Si(100)-(2×1) with two H atoms per dimer, one at each end, C atom (in C5H3F6O2; bonded to 3 F and C; one of 2 alike) of reacted hexafluoroacetylacetone (enol) (turned into C5H3F6O2 (with H from the slab, on Si)), adsorbed at a surface density of 0.85 × 10¹⁴ per cm² / r²SCAN ΔSCF on r²SCAN+rVV10 geometries (remark: its lab check passed, but had no case like this; other products may be lower) / C 1s core-level binding energy (CLBE, from the surface's pre-adsorption vacuum level, aligned to one measured peak) 297.01 eV
NH2/NH-terminated β-Si3N4(0001) with 6.0 NH2 nm⁻² and 6.0 NH nm⁻², C atom (bonded to 2 H, C and Zn; one of 2 alike) of intact adsorbed ZnEt2, adsorbed at a surface density of 0.67 × 10¹⁴ per cm² / HSE06 ΔSCF on r²SCAN+rVV10 geometries (remark: its lab check passed, but had no case like this) / C 1s core-level binding energy (CLBE, from the surface's pre-adsorption vacuum level, aligned to one measured peak) 287.23 eV
SiO2(101) (α-cristobalite, single SiOH: 4.9 nm⁻²), C atom (in C2H6AlO3; bonded to 3 H and Al) of the adsorbed product of the step O-AlMe2* + O3 → O-AlMe(CH2-OOOH)* (earlier: AlMe3 monomer binds at O-H and loses Me as CH4), adsorbed at a surface density of 0.61 × 10¹⁴ per cm² / PBEsol ΔSCF on r²SCAN+rVV10 geometries (remark: its lab check passed, but had no case like this; the product may have lower forms) / C 1s core-level binding energy (CLBE, from the surface's pre-adsorption vacuum level, aligned to one measured peak) 289.45 eV
SiO2-covered 4H-SiC(11-20), mean line of the regular C atoms inside the 4H-SiC in a stack / r²SCAN ΔSCF on HSE06 geometries (remark: one small model of the interface) / C 1s core-electron binding energy (CEBE) from the 4H-SiC VBM, with one-line calibration to experiment 281.83 eV
pristine RuAl (110) facet, C atom (bonded to O and Mo, and to 2 Ru of the surface) of intact adsorbed Mo(CO)6, adsorbed at a surface density of 1.00 × 10¹⁴ per cm² / PBEsol ΔSCF on r²SCAN+rVV10 geometries (remark: its lab check passed, but had no case like this; at best metastable, as a reacted form is lower) / carbon 1s electron binding energy below the Fermi level after calibration against a single experimental peak 285.62 eV
adsorbate-free (111) surface of CoSi2 with Si/Co/Si as its top three atomic layers, C atom (in C2H3O; bonded to O and C, and to Co of the surface) of reacted acetic acid (split into C2H3O (on Co and Si) and OH (on Si)), adsorbed at a surface density of 0.91 × 10¹⁴ per cm² / RPBE ΔSCF on r²SCAN+rVV10 geometries (remark: its lab check passed, but had no case like this; other products may be lower) / carbon 1s electron binding energy below the Fermi level after calibration against a single experimental peak 285.08 eV
bare Mo(110), C atom (bonded to H and 2 C, and to 3 Mo of the surface; one of 2 alike) of intact adsorbed RuCp2, coverage 0.89 per nm² / PBEsol ΔSCF on r²SCAN+rVV10 geometries (remark: its lab check passed, but had no case like this; partly dissociated, with a bond stretched by over 18%) / carbon 1s electron binding energy below the Fermi level after calibration against a single experimental peak 284.75 eV
adsorbate-free Ru(0001), C atom (in C6H18N3Ti; bonded to 3 H and N; C-N 1.46 Å; one of 5 alike) of the adsorbed product of the step Ti(NMe2)4 → Ti(NMe2)3* + NMe2*, adsorbed at a surface density of 0.99 × 10¹⁴ per cm² / RPBE ΔSCF on r²SCAN+rVV10 geometries (remark: its lab check passed, but had no case like this; the product may have lower forms) / carbon 1s electron binding energy below the Fermi level after calibration against a single experimental peak 285.36 eV
Ir(111) with a quarter monolayer of O adsorbed at fcc hollows in a (2×2) pattern, C atom (in C6H19N3Si; bonded to 3 H and N; one of 6 alike) of reacted SiH(NMe2)3 (rearranged), adsorbed at a surface density of 0.98 × 10¹⁴ per cm² / r²SCAN ΔSCF on r²SCAN+rVV10 geometries (remark: its lab check passed, but had no case like this; other products may be lower) / carbon 1s electron binding energy below the Fermi level after calibration against a single experimental peak 285.61 eV
pristine am-InGaZnO4 surface, C atom (bonded to 3 H and C; C-C 1.53 Å; one of 3 alike) of intact adsorbed SiH3(NiPr2), adsorbed at a surface density of 0.86 × 10¹⁴ per cm² / PBEsol ΔSCF on r²SCAN+rVV10 geometries (remark: its lab check passed, but had no case like this; one small patch, and a learned potential made the glass; partly dissociated, with a bond stretched by over 18%; at best metastable, as a reacted form is lower; a bond of the surface opens) / C 1s core-level binding energy (CLBE, from the surface's pre-adsorption vacuum level, aligned to one measured peak) 291.01 eV
pristine AlN (10-10) facet, C atom (in C3H9Si; bonded to 3 H and Si, and to Al of the surface) of the adsorbed product of the step SiMe3(NMe2) → SiMe3* + NMe2*, adsorbed at a surface density of 1.08 × 10¹⁴ per cm² / PBEsol ΔSCF on r²SCAN+rVV10 geometries (remark: its lab check passed, but had no case like this; the product may have lower forms) / C 1s core-level binding energy (CLBE, from the surface's pre-adsorption vacuum level, aligned to one measured peak) 289.70 eV
clean m-HfO2(001), C atom (bonded to H and 2 C) of intact adsorbed acetylacetone (enol), adsorbed at a surface density of 0.95 × 10¹⁴ per cm² / PBEsol ΔSCF on r²SCAN+rVV10 geometries (remark: its lab check passed, but had no case like this; the surface is metastable, as it has a lower form; at best metastable, as a reacted form is lower; a bond of the surface opens) / C 1s core-level binding energy (CLBE, from the surface's pre-adsorption vacuum level, aligned to one measured peak) 289.53 eV
adsorbate-free W(110), C atom (in C6H5S; bonded to H and 2 C, and to 2 W of the surface) of reacted PhSH (split into C6H5S (on W) and H (on W)), adsorbed at a surface density of 0.88 × 10¹⁴ per cm² / RPBE ΔSCF on r²SCAN+rVV10 geometries (remark: its lab check passed, but had no case like this; other products may be lower) / carbon 1s electron binding energy below the Fermi level after calibration against a single experimental peak 284.65 eV
hydroxylated anatase TiO2(001), with 4.7 terminal OH per nm², C atom (in C11H24HfN3; bonded to H, 2 C and Hf; one of 5 alike) of reacted HfCp(NMe2)3 (turned into C11H24HfN3 (with H from the slab, on O)), coverage 0.78 per nm² / PBEsol ΔSCF on r²SCAN+rVV10 geometries (remark: its lab check passed, but had no case like this; the real surface's full reconstruction is left out; other products may be lower) / C 1s core-level binding energy (CLBE, from the surface's pre-adsorption vacuum level, aligned to one measured peak) 289.82 eV
clean (001) face of TiSi2 in the C54 structure, C atom (bonded to O and 2 C) of intact adsorbed hexafluoroacetylacetone (enol), adsorbed at a surface density of 0.64 × 10¹⁴ per cm² / RPBE ΔSCF on r²SCAN+rVV10 geometries (remark: its lab check passed, but had no case like this; the thin slab distorts; the surface is metastable, as it has a lower form) / carbon 1s electron binding energy below the Fermi level after calibration against a single experimental peak 286.23 eV
hydroxylated monoclinic ZrO2(-111) surface (4.5 bridging OH/nm²), C atom (bonded to 3 H and C; one of 2 alike) of intact adsorbed iPrOH, adsorbed at a surface density of 0.75 × 10¹⁴ per cm² / r²SCAN ΔSCF on r²SCAN+rVV10 geometries (remark: its lab check passed, but had no case like this; a bond of the surface opens) / C 1s core-level binding energy (CLBE, from the surface's pre-adsorption vacuum level, aligned to one measured peak) 289.84 eV